Calculated properties

Formula & Space group & Case & Theory & Remark & Formation energy [eV] \\
\hline
ordered Cd0.375Zn0.625Te & Pmm2 & neutral Cd_Zn (site 1 of 4), 32-atom cell, from the pure elements & HSE & doubtful: it includes the strain energy of another functional's geometry & 0.11 \\
LaRh2CoB & P4/mmm & neutral Rh vacancy, 30-atom cell, from the pure elements & r²SCAN & doubtful: it includes the strain energy of another functional's geometry & 0.95 \\
Mg14 Ni1 Sn1 & Amm2 & neutral Va_Mg (site 1 of 7), 32-atom cell, from the pure elements & PET-OMat-S (machine-learned potential) & - & 0.79 \\
Al5 Cu1 & P-3m1 & neutral Va_Al (site 2 of 3), 24-atom cell, Cu-rich & GGA-PBEsol & - & 0.57 \\
Ta5WAl2C4 & P-3m1 & neutral W vacancy, 48-atom cell, from the pure elements & BEEF-vdW & doubtful: it includes the strain energy of another functional's geometry & 0.82 \\
C4 N4 Ta1 Zr7 & Pm & neutral Va_C (site 3 of 4), 32-atom cell, from the pure elements & HSE & doubtful: it includes the strain energy of another functional's geometry & 0.59 \\
Ga5 In3 S2 Se6 & P3m1 & neutral Va_In (site 1 of 3), 48-atom cell, from the pure elements & HSE06+D3(BJ) & doubtful: it includes the strain energy of another functional's geometry & 2.78 \\
Ca1 In4 Pd1 & P21/m & neutral Va_In (next to 6 In), 24-atom cell, from the pure elements & GGA-PBEsol & - & 1.07 \\